Q: What does RPBE//rev-vdW-DF2 give for splitting of COOH* into CO* + OH* on the mixed aluminum/ruthenium-terminated RuAl(110) surface (remark: the saddle is mainly another motion than the bond's breaking)?
A: The activation barrier from the adsorbed reactant is 0.51 eV.

Q: What does rev-vdW-DF2 give for the reaction MoH2Cp2* → MoH2(Cp)* + (Cp)* on Mo(321) precovered with 1.8 (Cp) per nm² (1.67 nm² cell) (remark: this method missed its lab check on clean surfaces' barriers; an adsorbate's ring lies on the surface, and has nearly left its metal; an adsorbed state may be short-lived; it may split as it lands; the barrier may be far too high, as the path may not begin at the reactant's lowest pose)?
A: The activation barrier from the adsorbed reactant is 0.51 eV.